First-principles data

crystal & symmetry & case & theory & computed VBM–CBM gap [eV] \\
\hline
Sc2PbTiO6 & R3 & - & DD-r²SCANH & 4.2 \\
PdSbAs & Pmn21 & - & r²SCAN-L & 0.0 \\
Zr4Fe2Pd2Bi3Sb & C2 & - & HSE & 1.0 \\
FrKF2 & R-3m & (0001) in-plane biaxial strain of -3.6%, no out-of-plane cell relaxation & GGA-PBEsol & 5.3 \\